DFT results

- tetragonal tungsten disilicide (I4/mmm): RPBE on rescaled r2SCAN geometries (remark: not checked against measurements) bulk ballistic conductance per unit area along [100] at 300 K 0.131 ×10¹⁵ S/m²
- elementary step CH3OH* + I* → CH3O* + HI* on Mo(110): rev-vdW-DF2 (remark: this method missed its lab check) ΔE‡ from the separately adsorbed reactants 1.26 eV
- gas-phase dissociative electron attachment e⁻ + InMe3(CO) → InMe3⁻ + CO: ωB97M-V//ωB97X-D3(BJ) (remark: not checked against measurements) thermochemical threshold at 0 K -0.04 eV
- quartz (silica) (P3_221), defect pair of a vacant O site and a S atom occupying an O lattice site, charge 0, atom: S with 2 Si at 2.09 to 2.10 Å, part of the defect: HSE06 ΔSCF on r2SCAN geometries (remark: such values missed their lab check, which had only other elements) S 2p XPS chemical shift vs. S on the O site (q = 0) -0.14 eV
- Sc in place of Al at the 180° domain wall on (10-10) in wurtzite AlN, the zigzag inversion boundary IDB*, charge 0, one defect per 93 Å² of wall: r2SCAN on r2SCAN+rVV10 geometries (remark: not checked against measurements) domain-wall binding energy of the defect (positive = bound) 0.071 eV, absolute energy difference between the two domains 0.000 eV
- silicon (Fd-3m), ordered alloy with Ga on 1 of 16 Si sites, neutral Si15Ga cell of symmetry F-43m, in tension along [111], other stresses relaxed: HSE06 on r2SCAN geometries (remark: not checked against measurements; a rough estimate, from a coarse k-mesh; earlier instabilities weren't tested) theoretical tensile strength (estimated at the strain of the r2SCAN stress peak) 21.4 GPa
- the reaction Ru(Me-amd)2(CO)* → Ru(Me-amd)2* + CO* on Ru(0001), Me-amd: N,N'-dimethylacetamidinate: rev-vdW-DF2 (remark: this method missed its lab check; an earlier saddle may be higher) reaction barrier measured from the adsorbed reactant 0.38 eV
- Cu (Fm-3m), Cl-H pair (Cl on Cu's site and interstitial H), 108-site supercell: DFT-r2SCAN (remark: not checked against measurements; only an order of magnitude, with no vibrational entropy) log10 of the equilibrium association constant K = [XY]/([X][Y]) in dilute solution at 100 °C (pair and free-solute concentrations per host atom) 2.2, log10 of the equilibrium association constant K = [XY]/([X][Y]) in dilute solution at 400 °C (pair and free-solute concentrations per host atom) 1.7
- the gas-phase reaction Fe(iPrCp)2 → Fe(iPrCp) + iPrCp: r2SCAN-D4//PBE0-D3(BJ) (remark: not checked against measurements; a ground state's spin is unsure) BDE_298 451.2 kJ/mol
- InGaZnO4 (amorphous, low density, 5.24 g/cm³), In atom (neighbours O at 2.01, 2.05 and 2.08 Å; nearest metal In at 3.11 Å; 1.6 Å from the defect) at an O vacancy (charge +1; the missing O was bonded to 3 In and 1 Zn; nearest metals In at 1.6 Å, In at 2.0 Å, In at 2.8 Å, Zn at 2.8 Å and Zn at 3.3 Å): DFT-r2SCAN (remark: a learned potential made the glass; this form is never the stable one in HSE06) integrated s spin density within the atom's PAW sphere 0.045 electrons, p-orbital spin population in the atom's PAW sphere 0.065 electrons, n_d↑ − n_d↓ in the atom's PAW sphere 0.015 electrons
- In4 cluster on freestanding monolayer MoS2 with one in 16 top S atoms missing, lowest form found, unreacted with the surface: DFT-PBEsol (remark: the same calculation in r2SCAN+rVV10 missed its lab check; the flat form isn't level) per-atom atomization energy of the supported cluster, to free atoms and the bare surface 2.42 eV
- Ge in place of one Si atom in the top plane of the Ru/Si-terminated CsCl-type RuSi(110) surface: RPBE on rescaled rev-vdW-DF2 geometries (remark: the same calculation in rev-vdW-DF2 missed its lab check on pure metals) ΔE_sub (Ge from Ge(s), Si to Si(s)) 0.08 eV, E_segr from a like site at 4.2 Å depth to this site (negative if exothermic) -0.90 eV